Simulation summary

Q: What does r²SCAN+rVV10 give for ordered W0.75Mo0.25TeSe (space group P-6m2)?
A: The m*_DOS (electrons) is 1.3 m0, the NC (300 K) is 3.6e+19 per cm³, the spacing of the two lowest CBs is 0.21 eV, the mh* is 0.79 m0, the mh* (DOS) is 1.5 m0 and the VB effective density of states at 300 K is 4.5e+19 per cm³.